{"compound": "PtSSe (S-Pt-Se from the bottom) on ZrS₂ bilayer in AbC CbA stacking", "system": "atomic planes listed from the bottom, A/B/C for anions, layers strained to share one in-plane unit cell", "method": "r²SCAN+rVV10", "remark": "not checked against measurements", "E − E(AbC AcB) [meV per unit cell]": 81.24, "van der Waals gap (distance between facing atomic planes) [Å]": 3.595, "electrostatic potential of the top vacuum region relative to the bottom one [mV]": 855.0}
{"compound": "bilayer of BiTeI (Te-Bi-I from the bottom) in AbC CbA stacking", "system": "anion positions in capital letters, lowest atomic plane first", "method": "rev-vdW-DF2", "remark": "not checked against measurements; sensitive to the choice of valence shells", "E − E(AbC AcB) [meV per unit cell]": 91.58, "van der Waals gap (distance between facing atomic planes) [Å]": 3.981}